DFT results

DFT (r2SCAN) gives K2MgCdBr6 [C2/m] a net magnetic moment μ of 0.0 μB per atom.

DFT (r2SCAN) predicts that MgMn4BeAs4 [I-42m] has a net magnetic moment μ of 0.0 μB per atom.

optB86b-vdW gives Th2TeI2 [R-3m] a net magnetic moment μ of 0.0 μB per atom.

DFT (r2SCAN) gives MnFePt2 [P4/mmm] a net magnetic moment μ of 0.9 μB per atom.

r²SCAN0 predicts that Rb2TlScF6 [Fm-3m] has a net magnetic moment μ of 0.0 μB per atom.

DFT (r2SCAN) gives Tl2PtCl4 [P4/mmm] a net magnetic moment μ of 0.0 μB per atom.

DFT (r2SCAN) gives Rb2SrWO5 [Cmcm] a net magnetic moment μ of 0.0 μB per atom.

DFT (r2SCAN) gives CoZnGe [F-43m] a net magnetic moment μ of 0.0 μB per atom.

r²SCAN+U+rVV10 predicts that Ra2CrWO6 [Cmc21] has a net magnetic moment μ of 0.0 μB per atom.

DFT (r2SCAN) predicts that BaLaScHfO6 [F-43m] has a net magnetic moment μ of 0.0 μB per atom.

r²SCAN+rVV10 gives K2CuMnCl6 [Pbam] a net magnetic moment μ of 0.4 μB per atom.

DFT (r2SCAN) predicts that TlFeF6 [Fm-3m] has a net magnetic moment μ of 0.0 μB per atom.